{"formula": "ordered In0.5Al0.5SiO3", "sg": "Cc, monoclinic", "xc": "DFT (r2SCAN)", "enthalpy of formation [eV/atom]": -2.74}